Calculated properties

[optB88-vdW//r2SCAN+rVV10] bare TiN(100), (1,3-cyclohexadiene)(p-cymene)ruthenium adsorbed on a full inhibitor layer of bis(dimethylamino)dimethylsilane (bound by SiMe2(NMe2)2 → SiC4H12N* + C2H6N*; 1.1 per nm²), less one molecule per cell,, 1.78 nm² cell (remark: not checked against measurements): molecular adsorption energy (negative if bound) = -1.49 eV
[HSE06-D3(BJ)//r2SCAN+rVV10] amorphous HfO2 with 6.7 OH per nm², carrying the product of O-H* + WF6 → O-WF5* + HF, H2 adsorbed, 1.19 nm² cell (remark: not checked against measurements; one patch of a glass that a learned potential made; the precursor's own reaction is doubtful): molecular adsorption energy (negative if bound) = -0.15 eV
[rev-vdW-DF2//r2SCAN+rVV10] bare Ru(0001), bis(ethylcyclopentadienyl)ruthenium adsorbed on a full inhibitor layer of imidazole (bound by imidazole → C3H3N2* + ½ H2; 4.4 per nm²), less one molecule per cell,, 1.57 nm² cell (remark: not checked against measurements): molecular adsorption energy (negative if bound) = -0.80 eV
[optB88-vdW//r2SCAN+rVV10] amorphous SiO2 surface with an OH density of 4.1 nm⁻², MoCl5 adsorbed on a full inhibitor layer of octylphosphonic acid (bound by OctPO3H2 + OH* → PC8H18O3* + H2O; 4.1 per nm²), less one molecule per cell,, cell footprint 1.45 nm² (remark: not checked against measurements; one patch of a glass that a learned potential made; the reference layer relaxed to a lower form; the slab has a lower form): molecular adsorption energy (negative if bound) = -0.92 eV
[r2SCAN+rVV10] W (110), bare, dimethylbis(methylcyclopentadienyl)hafnium adsorbed on a full inhibitor layer of butanethiol (bound by BuSH → C4H9S* + ½ H2; 6.1 per nm²), less one molecule per cell,, cell footprint 1.48 nm² (remark: not checked against measurements; the reference layer relaxed to a lower form): molecular adsorption energy (negative if bound) = -0.65 eV